Formula & System & Functional & Remark & Mean nearest-neighbor distance of Ce [Å] & Shortest nearest-neighbor distance of Ce [Å] & Longest nearest-neighbor distance of Ce [Å] & Displacement of Ce from the lattice site [Å] & Magnetic moment per dopant [μB] & Mean nearest-neighbor distance of the replaced atom in the undoped host [Å] \\
\hline
MgZnO$_2$, Pmc2₁ phase, with 12.5% of Zn replaced by Ce (2.6 × 10^21 cm^-3) & ordered alloy, periodic array of neutral dopants, at the undoped r2SCAN lattice, site symmetry m & r2SCAN meta-GGA & not checked against measurements & 2.241 & 2.227 & 2.276 & 0.11 & 1.15 & 1.982 \\